{"compound": "wurtzite GaN with Be on 4.17% of the cation sites and Sn on 4.17% of the cation sites", "system": "stress-free, one quasi-random Ga44Be2Sn2N48 cell, single domain", "method": "DFT (LDA)", "remark": "the same calculation in r2SCAN+rVV10 missed its lab check", "d33 piezoelectric coefficient [pm/V]": 2.8, "d31 piezoelectric coefficient [pm/V]": -1.5, "d15 piezoelectric coefficient [pm/V]": -3.4, "clamped-film piezoelectric coefficient d33,f along c [pm/V]": 2.06}
{"compound": "dissociation of gaseous C2H3Cl into CHCl and CH2", "system": "parent molecule: chloroethylene", "method": "r²SCAN-D4//ωB97X-D3(BJ)", "remark": "not checked against measurements; a ground state's spin is unsure", "dissociation energy at 0 K [eV]": 6.71}
{"compound": "In-Ga-Zn oxide (amorphous, 2:1:1 metal atomic ratio)", "system": "O atom (bonded to 2 Ga and 2 Zn; 3.26 Å from the defect) at interstitial H (charge -1; as a hydroxyl; nearest metals Zn at 2.4 Å, Zn at 2.5 Å, In at 2.6 Å, In at 2.8 Å and In at 3.0 Å)", "method": "LAK on r²SCAN geometries", "remark": "such values missed their lab check; a learned potential made the glass; metals trap two of the electrons, and in HSE06 such forms are almost never as stable as charge +1", "¹⁷O NMR quadrupolar coupling parameter C_Q [MHz]": 1.87}
{"compound": "SiGe (F-43m) with Ga on 3.7% of the Si sites (8.7×10²⁰ cm⁻³)", "system": "ordered alloy, periodic array of neutral dopants, at the undoped r2SCAN lattice, no spin-orbit coupling", "method": "HSE06 on r²SCAN geometries", "remark": "this method missed its lab check", "calculated band gap change of the undoped host at the same hole concentration in a jellium background [eV]": -0.012, "optical effective mass for the same hole doping modelled by a uniform neutralising background instead of dopants [mₑ]": 0.326, "unscreened plasma energy of the undoped host at the same hole concentration with a jellium background [eV]": 1.92}
{"compound": "SiMe3Cl adsorbed on TiN(111), with a full layer of NH in the places of the next N", "system": "molecular adsorption, coverage 1.08 nm⁻²", "method": "r²SCAN+rVV10", "remark": "not checked against measurements; an idealized termination", "ΔE_ads (negative means binding) [eV]": -0.48}
{"compound": "α-quartz SiO2", "space_group": "P3221", "system": "N on O's site next to P on Si's site, in its lowest form at each charge", "method": "DD-r²SCAN", "remark": "the supercell may bias an open shell's anisotropy; not checked against measurements", "P_min (q = +1, EF at VBM), lowest principal value of the elastic dipole tensor Pij (P > 0 for expansion) [eV]": -3.7, "intermediate principal value of the elastic dipole tensor (positive = expansive) for charge state +1, Fermi level at the VBM [eV]": -1.7, "P_max(q = +1, EF = E_VBM), largest eigenvalue of the elastic dipole tensor (positive = expansion) [eV]": -0.5}
{"compound": "gas-phase ion-pair formation e⁻ + MoCp2Me → MoCp2⁺ + CH3⁻ + e⁻", "method": "r²SCAN-D4//ωB97X-D3(BJ)", "remark": "not checked against measurements", "thermochemical threshold at 0 K [eV]": 7.64}
{"compound": "β-Si3N4(0001) with 6.0 NH2 and 6.0 NH per nm², after replacing 0.7 NH2 per nm² by Cl", "system": "1.50 nm² cell", "method": "rev-vdW-DF2//r²SCAN+rVV10", "change in the vacuum level from the unmodified surface, with potentials aligned deep in the slab [eV]": 0.27}
{"compound": "c-BN", "system": "C-on-B substitution, charge-neutral paramagnetic centers with 1 unpaired electron, N_def = 1×10^20 cm^-3", "method": "r²SCAN + T-matrix and Boltzmann transport", "remark": "this method missed its lab check; leaves out scattering by the defect's spin or reorientation", "mean phonon-defect scattering rate at 3 THz (mass perturbation only) [ns⁻¹]": 0.00020, "mean phonon-defect scattering rate at 4 THz (mass perturbation only) [ns⁻¹]": 0.00067, "mean phonon-defect scattering rate at 6 THz (mass perturbation only) [ns⁻¹]": 0.0036, "mean phonon-defect scattering rate at 8 THz (mass perturbation only) [ns⁻¹]": 0.013, "mean phonon-defect scattering rate at 12 THz (mass perturbation only) [ns⁻¹]": 0.090, "mean phonon-defect scattering rate at 16 THz (mass perturbation only) [ns⁻¹]": 0.48}
{"compound": "gas-phase electron-impact dissociative ionization e + SOCl2 → SCl2⁺ + O + 2e", "method": "PBE0-D3(BJ)//ωB97X-D3(BJ)", "remark": "not checked against measurements", "thermochemical threshold at 0 K [eV]": 13.68}
{"compound": "Si⁺ production in the gas phase through e⁻ + SiO → Si⁺ + O + 2e⁻", "method": "ωB97M-V//ωB97X-D3(BJ)", "remark": "not checked against measurements", "thermochemical threshold at 0 K [eV]": 16.15}
{"compound": "single Au atom on freestanding pristine monolayer MoTe2 in the 1H phase", "method": "r²SCAN+rVV10", "remark": "not checked against measurements", "penetration barrier through the sheet from the landing site [eV]": 1.95}
{"compound": "cubic AlIn3As4", "space_group": "No. 215", "system": "interstitial P, alloy with an ordered atomic arrangement", "method": "DD-RSH-CAM", "remark": "a lower state may be missing; this method missed its lab check on levels", "zero-phonon energy for hole capture at a centre of charge 0 [eV]": 0.87, "Franck-Condon shift dFC for capture of a hole by a center of charge 0 [eV]": 0.76}
{"compound": "ruthenium–iodine neutral-atom pair in isolation", "system": "pair energy minus the sum of the isolated-atom energies, lowest state found", "method": "scalar-relativistic PBE0", "remark": "not checked against measurements", "interatomic potential energy U(r) at r = 1.4 Å [eV]": 47.77, "interatomic potential energy U(r) at r = 1.5 Å [eV]": 30.34, "interatomic potential energy U(r) at r = 1.6 Å [eV]": 18.71, "interatomic potential energy U(r) at r = 1.8 Å [eV]": 5.806, "interatomic potential energy U(r) at r = 2 Å [eV]": 0.257, "interatomic potential energy U(r) at r = 2.2 Å [eV]": -1.986}
{"compound": "aqueous-phase [Zn(C4H5NO4)(H2O)3]", "system": "octahedral, singlet, ligand bound by 1 amine N and 2 carboxyl O; ligand, in any protonation state: L-aspartate", "method": "ωB97M-V/SMD//B3LYP-D4 with no outer waters", "lowest Zn–O(carboxyl) Wiberg bond index": 0.11, "highest Zn–O(carboxyl) Wiberg bond order": 0.12, "Zn–N(amino) WBI": 0.15, "WBI for the Zn–O_water bond": 0.10}
{"compound": "tetragonal InPd2La2", "space_group": "No. 127", "system": "r2SCAN-optimized geometry", "method": "LAK + Boltzmann transport with a constant mean free path", "remark": "not checked against measurements", "relative resistivity change in a transverse magnetic field (orbital effect, averaged over three axes, B times mean free path of 100 T nm) [%]": 3.9, "relative resistivity change in a transverse magnetic field (orbital effect, averaged over three axes, B times mean free path of 1000 T nm) [%]": 74, "longitudinal orbital MR (three-axis average, field × mean free path = 100 T nm) [%]": 1.8, "longitudinal orbital MR (three-axis average, field × mean free path = 1000 T nm) [%]": 26}